LAK on r2SCAN geometries gives an O atom (bonded to 1 In and 3 Zn; 3.86 Å from the defect) at an O vacancy holding two H (charge +2; as one H on metal and a hydroxyl; the missing O was bonded to 2 In and 1 Ga; nearest metals Ga at 1.8 Å, In at 2.2 Å, In at 2.4 Å, Ga at 3.4 Å and Zn at 3.5 Å) in a-InGaZnO (In:Ga:Zn = 3:1:2) (remark: such values missed their lab check; a learned potential made the glass; the sign means little, as η is near 1) a ¹⁷O C_Q of -2.59 MHz.
r2SCAN predicts that an O atom (bonded to 1 Ga and 3 Zn; 2.08 Å from the defect) at interstitial H (charge -1; as a hydroxyl; nearest metals Ga at 2.4 Å, Ga at 2.5 Å, Zn at 2.5 Å, Ga at 2.8 Å and In at 2.8 Å) in a-InGaZnO4 cooled at a rate of 3 × 10¹² K/s (remark: such values missed their lab check; a learned potential made the glass; the structure isn't a minimum in HSE06; metals trap two of the electrons, and in HSE06 such forms are almost never as stable as charge +1; includes a lasting rearrangement of the glass) has a ¹⁷O C_Q of -2.54 MHz and an EFG asymmetry parameter η of 0.64.
HSE06 on r2SCAN geometries predicts that an O atom (bonded to 4 In; 2.65 Å from the defect) at interstitial H (charge -1; as H on metal; nearest metals In at 1.8 Å, In at 2.0 Å, Ga at 3.2 Å, In at 3.3 Å and Zn at 3.5 Å) in a-InGaZnO (In:Ga:Zn = 10:1:1) (remark: such values missed their lab check; a learned potential made the glass; usually not the lowest form at this charge) has a ¹⁷O C_Q of 3.42 MHz.
r2SCAN predicts that an O atom (bonded to 3 In and 1 Ga; 3.42 Å from the defect) at an O vacancy (charge 0; the missing O was bonded to 3 In; nearest metals In at 1.7 Å, In at 1.9 Å, In at 2.3 Å, In at 3.1 Å and Ga at 3.3 Å) in amorphous In-Ga-Zn oxide (In:Ga:Zn = 2:1:1) (remark: such values missed their lab check; a learned potential made the glass) has a ¹⁷O C_Q of -1.47 MHz and an EFG asymmetry parameter η of 0.58.
HSE06 on r2SCAN geometries predicts that an O atom (bonded to 1 In and 2 Ga; 3.64 Å from the defect) at an O vacancy holding one H (charge -1; as H on metal; the missing O was bonded to 2 In, 1 Ga and 1 Zn; nearest metals In at 1.8 Å, In at 1.9 Å, In at 2.7 Å, In at 3.3 Å and Ga at 3.6 Å) in amorphous In-Ga-Zn oxide (In:Ga:Zn = 5:1:3) (remark: such values missed their lab check; a learned potential made the glass; it may ionize in a larger cell; metals trap two of the electrons, and in HSE06 such forms are almost never as stable as charge +1) has a ¹⁷O C_Q of 3.85 MHz.
HSE06 on r2SCAN geometries gives an O atom (bonded to 4 In at 2.09 to 2.33 Å) in a-InGaZnO (In:Ga:Zn = 3:1:1) (defect-free quenched configuration #3) (remark: such values missed their lab check; a learned potential made the glass) a ¹⁷O C_Q of -2.05 MHz.